O15Pb5Ta4 (C2) by HSE06 -> calculated band gap E_g 4.12 eV
Ba2CuO4Tl (P4/mmm) by HSE06 -> calculated minimum direct band gap 1.41 eV, calculated band-gap energy (incl. SOC) 0.38 eV
CsLiMoO4 (Pc) by r2SCAN+U -> formation enthalpy -2.18 eV per atom
AgBiNa2 (P63/mmc) by r2SCAN+rVV10 -> formation enthalpy -0.31 eV per atom
AgNbS2 (R-3m) by r2SCAN+rVV10 -> magnetization M 0.00 μ_B/atom
HgIn2S4 thiospinel by r2SCAN -> formation enthalpy -0.64 eV per atom
BC2Sc2 (I4/mmm) by phonons alone in PBEsol, at 300 K -> electron mean free path at 300 K 8.6 nm
F6LaRaTl (I4mm) by r2SCAN -> formation enthalpy -3.70 eV per atom